Simulation summary

rock-salt (B1) MgO in which 4 Mg are replaced by Sc and 2 Mg are removed, per 16 formula units, lowest-energy configuration found, zero stress, space group C2/m, pseudocubic axes with a ≤ b ≤ c; PBEsol on r2SCAN+rVV10 geometries (remark: not checked against measurements); mean Z*aa(O) -2.15 e; mean Born charge of oxygen in the b direction -2.15 e; Born effective charge along c averaged over all O ions -2.17 e
SrTiO₃ in the perovskite structure with 6 Ba and 6 Hf substituting for Sr and Ti, respectively, per 8 f.u., stress-free SQS, one configuration, sp. gr. Cm, pseudocubic c ≥ b ≥ a; PBEsol on r2SCAN+rVV10 geometries (remark: not checked against measurements); mean Z*aa(O) -2.92 e; mean Born charge of oxygen in the b direction -2.92 e; Born effective charge along c averaged over all O ions -2.80 e